When the band of the symmetric Si-H stretch of SiH3 bonded to Si (one mode per cell) at the reacting site after the step Si2H6(g) → SiH3* + SiH3* (at the two atoms of one dimer (bare Si and bare Ge)) on otherwise H-terminated Si(001)-2×1 (2.4 nm² per periodic cell) is calculated with DFT-PBEsol (remark: the product may have lower forms), the harmonic frequency is 2126 cm-1. When the band of the twist of NH2 bonded to Hf and Si (mixed with the wag of NH2 bonded to Hf and Si; the lower in wavenumber of 2 such; one mode per cell) at the reacting site after the step N-H* + HfCl4 → N-HfCl3* + HCl on NH2-terminated α-cristobalite SiO2(101) (4.9 NH2/nm²) (1.6 nm² per periodic cell) is calculated with rev-vdW-DF2 (remark: such values missed their lab check in r2SCAN+rVV10; one of several forms of this termination; the product may have lower forms), the harmonic frequency is 962 cm-1. We ran HSE06 at r2SCAN's lattice on a N-for-O substitution neighboring a Si-for-Hf substitution in m-HfO2 (charge +3, at a 3-fold site of O, C1 symmetry, local vibrational mode: the only one) (remark: its lab check passed, but had no case like this) and found that its harmonic vibrational frequency is 1069 cm-1. We ran r2SCAN+rVV10 on the band of the symmetric Mo-Cl stretch of Cl bonded to Mo (one mode per cell) at the reacting site after the step N-H* + MoCl5 → N-MoCl4* + HCl on β-Si3N4(0001) with 6.0 NH2/nm² and 6.0 NH/nm² (1.5 nm² per periodic cell) (remark: such values missed their lab check in r2SCAN+rVV10; the product may have lower forms; less sure, as it couples to atoms that were held) and found that its harmonic frequency is 346 cm-1 and its harmonic wavenumber after deuteration (H → D) is 345 cm-1.